DFT results

At the r²SCAN level, Y8Pd2Cu in C2/m shows a ρλ product along the least favorable axis of 30.5 ×10⁻¹⁶ Ω m² and a spin polarisation of the current of 0.0 %. At the r²SCAN level, Sn4Ni15Ti in #123 shows a ρλ product along the least favorable axis of 40.1 ×10⁻¹⁶ Ω m². At the r²SCAN level, GaCuPd3 in #63 shows a ρλ product along the least favorable axis of 14.9 ×10⁻¹⁶ Ω m². According to r²SCAN, ZnNi8P2 in #2 has a ρλ product along the least favorable axis of 18.5 ×10⁻¹⁶ Ω m². According to r²SCAN+rVV10, Bi2MnEr6 in #189 has a ρλ product along the least favorable axis of 78.6 ×10⁻¹⁶ Ω m² and a spin polarisation of the current of 50 %. According to r²SCAN, Pd6Sr3As4P2 in #71 has a ρλ product along the least favorable axis of 49.5 ×10⁻¹⁶ Ω m². At the r²SCAN level, Al8AgY3 in #160 shows a ρλ product along the least favorable axis of 30.3 ×10⁻¹⁶ Ω m². According to r²SCAN, ordered Mg2In0.5Ga0.5 in #12 has a ρλ product along the least favorable axis of 12.5 ×10⁻¹⁶ Ω m². According to r²SCAN, Ga4PdLa5 in #123 has a ρλ product along the least favorable axis of 112 ×10⁻¹⁶ Ω m². At the r²SCAN level, AlFeRu2 in #123 shows a ρλ product along the least favorable axis of 21.0 ×10⁻¹⁶ Ω m². At the r²SCAN level, Fe2Sc2B2C in #12 shows a ρλ product along the least favorable axis of 65.3 ×10⁻¹⁶ Ω m². According to r²SCAN, Ti2Zr in #63 has a ρλ product along the least favorable axis of 23.8 ×10⁻¹⁶ Ω m².